Calculated properties

Crystal, Symmetry, Case, Method, Theoretical bandgap [eV]
ordered In0.75Ga0.25N, "P-43m, No. 215", -, HSE, 0.97
Na2HgS2, "I4/mmm, No. 139", -, HSE, 2.61
HfAu4Al3, "P4/mmm, No. 123", -, HISS, 0.00
MgHg2Zn3S6, P3m1, at 1.5 GPa, GGA-PBEsol, 0.83
TiIn4N5, "I-4m2, No. 119", -, TM, 0.00
indium(II) bromide, "C2/m, No. 12", -, DD-RSH-CAM, 4.31
Ti2MoSi6, "C222, No. 21", -, LDA, 0.00
Cd5MgSSe5, "R3, No. 146", -, HSE, 1.97